Calculated properties

| Formula | Space group | System | Theory | Remark | ⁸⁹Y principal hyperfine coupling constant (smallest in magnitude) [MHz] | ⁸⁹Y principal hyperfine coupling constant (intermediate in magnitude) [MHz] | ⁸⁹Y hyperfine A-tensor eigenvalue of largest magnitude [MHz] |
|---|---|---|---|---|---|---|---|
| cubic yttrium oxide | #206 | hafnium replacing yttrium next to fluorine replacing oxygen, charge -2, spin 1, on the Y site with 6 O at a mean 2.28 Å, about C1 symmetry, nucleus: Y with 6 O at 2.23 to 2.39 Å, 3.8 Å from the atom with the most spin | HSE06 | hardly checked against measurements for such a metal; the orbital term is left out, and may be large; the isotropic part lacks core polarization | -9.80 | -10.3 | -14.4 |